First-principles data

[r²SCAN] ordered Na0.75Li1.25S [Pm, No. 6] (remark: doubtful): directional harmonic mean hole mass ⟨1/mh*⟩⁻¹ = 1.178 m_e
[optB88-vdW] ordered HfZn0.5Cd0.5 [P4/mmm, No. 123]: mean Fermi speed = 3.799 10⁵ m/s
[r²SCAN] BaCaLaNbO6 [I-4, No. 82]: atomic volume = 15.2 Å³/atom
[r²SCAN+rVV10] TiTaNbRu3 [P4mm, No. 99]: atomic volume = 15.2 Å³/atom
[HSE06] K2BaTa2O7 [I4/mmm, No. 139], at 8 gigapascals: lowest zone-center optical phonon frequency (negative if imaginary) = 75.62 1/cm
[LDA] hafnon (HfSiO4), +2% (001) biaxial strain: elastic strain energy = 10.67 meV per atom, average in-plane stress (tensile positive) = 8.171 GPa
[r²SCAN] Cu2ZnI4 [I-42m], +1% uniaxial strain along [100]: atomic volume = 31.5 Å³/atom
[HISS] SrPtO3 [Imma, No. 74], +2% (100) biaxial strain: calculated band gap Eg = 2.19 eV
[r²SCAN] CdHgZn2Te4 [Cm], -1% uniaxial strain along [100]: elastic strain energy = 0.617 meV per atom, axial stress under uniaxial loading (tensile positive) = -0.621 GPa
[HSE06] Sc3Co2Ga [P4/mmm, No. 123] (remark: without LO-TO splitting): highest Γ-point phonon frequency = 264 1/cm
[PBEsol] TiHg2Cu3 [P-3m1]: lowest zone-center optical phonon frequency (negative if imaginary) = 56.31 1/cm
[SOGGA11] Fe6ZnSi [P4/mmm, No. 123], at the lattice parameters of Fe6SnSi: electronic density of states near the Fermi level (within about 0.2 eV) = 1.026 states/eV per atom, spin polarization near the Fermi level = -48.02 %, largest local magnetic moment (spin contribution) = 2.496 Bohr magnetons
[r²SCAN] ZnAl2SnBi4 [I-42m, No. 121]: formation energy per atom = 0.03 eV per atom
[TASK] Sc3GaAl3Ge2 [P-62m, No. 189]: electronic density of states near the Fermi level (within about 0.2 eV) = 0.369 states/eV per atom
[r²SCAN] ScInS2 [R-3m]: atomic volume = 22.7 Å³/atom
[r²SCAN] ordered Cs0.25K0.75H [I4/mmm, No. 139], at 3 gigapascals: calculated direct band gap = 2.703 eV